Calculated properties

According to PBEsol ΔSCF on r2SCAN+rVV10 geometries, a surface Ir atom (bonded to 9 Ir, and to Si of the adsorbate; 1.2 Å below the adsorbate-free surface's top heavy atom) beside reacted SiH2I2 (split into HISi (on Ir and O), OH (with O from the slab, with no bond to the surface) and I (on Ir)) on Ir(111) slab with a p(2×2) array of O adatoms in threefold fcc positions (¼ monolayer) (θ = 0.98 nm⁻²) (remark: its lab check passed, but had no case like this; other products may be lower) has an Ir 4f7/2 BE (vs. EF, one-point calibration to experiment) of 60.63 eV and a ΔBE(Ir 4f7/2) vs. the substrate peak of -0.18 eV.